- Pb7S2Se2Te3 (C2/m): hybrid DFT (HSE06) calculated E_gap 0.85 eV
- Al₃In₃Sb₂As₄ (P3m1): hybrid DFT (HSE06) calculated E_gap 0.86 eV
- GaPtHfLi (F-43m): hybrid DFT (HSE06) calculated E_gap 1.82 eV
- HgLaMg₂P₃ (P6₃/mmc): optPBE-vdW calculated E_gap 0.00 eV
- wurtzite CdS (P63mc): vdW-DF-C09 calculated E_gap 1.23 eV [lab value: band gap 2.4 eV (295 K)]
- SnZrO₄ (I-4m2): SCAN0 calculated E_gap 5.99 eV
- vacancy-ordered double perovskite RuCs₂Br₆: PBEsol+SOC calculated E_gap 0.00 eV
- Ba₂SeH₂ (P-3m1): DFT (PBEsol) calculated E_gap 1.85 eV